Calculated properties

* low-density a-InGaZnO<sub>4</sub> (ρ = 5.24 g/cm³), In atom (neighbours O at 2.11, 2.16, 2.19 and 2.29 Å; H at 1.77 Å; nearest metal Zn at 3.12 Å; 1.77 Å from the defect) at interstitial H (charge -1; as H on metal; nearest metals In at 1.8 Å, In at 2.9 Å, Zn at 3.3 Å, In at 3.4 Å and Zn at 3.5 Å): r2SCAN ΔSCF (remark: not checked against measurements; a learned potential made the glass; usually not the lowest form at this charge; without the cell's charged background, about 0.2 eV higher per unit of positive charge) core-level In 3d binding-energy shift (relative to its element's mean in the defect-free film) -0.23 eV